Simulation summary

BaAl2NbO6 in I-42m, #121, pressure: 6 GPa / DFT (r2SCAN) / length of lattice vector a 5.181 Å / cell parameter along the c axis 7.649 Å / ρ_calc 6.149 g/cm3 / mean nearest-neighbour distance 2.001 Å / shortest O–neighbor distance in the first coordination shell 1.912 Å / longest O bond length in the first coordination shell 2.085 Å
SrPbZn2O2S2 in P3m1, -2.4% uniaxial strain along [11-20] / r2SCAN+rVV10 / length of lattice vector a 3.856 Å / cell parameter along the c axis 11.95 Å / ρ_calc 5.721 g/cm3 / mean nearest-neighbour distance 2.141 Å / shortest O–neighbor distance in the first coordination shell 1.903 Å / longest O bond length in the first coordination shell 1.920 Å
AcCuTeO6 in P312, #149 / DFT (r2SCAN) / length of lattice vector a 5.173 Å / cell parameter along the c axis 5.401 Å / ρ_calc 6.821 g/cm3 / mean nearest-neighbour distance 1.999 Å
MnCo2Ge in Fm-3m / DFT (r2SCAN) / length of lattice vector a 5.686 Å / ρ_calc 8.866 g/cm3 / mean nearest-neighbour distance 2.462 Å [measured: a = 5.748 Å]
Au2ZnGeS4 in Pmn2_1, #31 / DFT (r2SCAN) / length of lattice vector a 7.530 Å / cell length b 7.157 Å / cell parameter along the c axis 6.482 Å / ρ_calc 6.276 g/cm3 / mean nearest-neighbour distance 2.276 Å
CoIr3Ge2 in P-6m2, #187, pressure: 2 GPa / DFT (r2SCAN) / length of lattice vector a 4.150 Å / cell parameter along the c axis 5.472 Å / ρ_calc 15.88 g/cm3 / mean nearest-neighbour distance 2.476 Å / shortest Ge–neighbor distance in the first coordination shell 2.396 Å / longest Ge bond length in the first coordination shell 2.396 Å
K2TlPO4 in Imm2, #44, biaxial ε_∥ = -0.75%, (001) plane / hybrid DFT (HSE06) / length of lattice vector a 5.672 Å / cell length b 8.123 Å / cell parameter along the c axis 6.091 Å / ρ_calc 4.468 g/cm3 / mean nearest-neighbour distance 1.930 Å / shortest O–neighbor distance in the first coordination shell 1.535 Å
ScHf2VC4 in P2/m, #10, biaxial ε_∥ = -4.5%, (010) plane / DFT (r2SCAN) / length of lattice vector a 5.244 Å / cell length b 3.284 Å / cell parameter along the c axis 5.299 Å / ρ_calc 9.650 g/cm3 / mean nearest-neighbour distance 2.126 Å / shortest C–neighbor distance in the first coordination shell 2.062 Å
SnGeSeTe in R3m, #160 / hybrid DFT (HSE06) / length of lattice vector a 4.198 Å / cell parameter along the c axis 21.78 Å / ρ_calc 5.962 g/cm3 / mean nearest-neighbour distance 2.831 Å / shortest Te–neighbor distance in the first coordination shell 2.835 Å / longest Te bond length in the first coordination shell 2.835 Å
Y5LiIn4 in P4/mmm, #123 / DFT (r2SCAN) / length of lattice vector a 3.644 Å / cell parameter along the c axis 19.75 Å / ρ_calc 5.765 g/cm3 / mean nearest-neighbour distance 3.233 Å / shortest In–neighbor distance in the first coordination shell 3.205 Å / longest In bond length in the first coordination shell 4.055 Å
Pb4Cd2Te5Se in C2/m, #12, biaxial ε_∥ = -1%, (001) plane / DFT (r2SCAN) / length of lattice vector a 7.755 Å / cell length b 13.20 Å / cell parameter along the c axis 7.892 Å / ρ_calc 7.774 g/cm3 / mean nearest-neighbour distance 3.029 Å / shortest Pb–neighbor distance in the first coordination shell 3.028 Å
Fe3Ni5 in R-3m, #166, pressure: 7.5 GPa / DFT (r2SCAN) / length of lattice vector a 2.468 Å / cell parameter along the c axis 48.44 Å / ρ_calc 8.991 g/cm3 / mean nearest-neighbour distance 2.465 Å / shortest Fe–neighbor distance in the first coordination shell 2.463 Å / longest Fe bond length in the first coordination shell 2.485 Å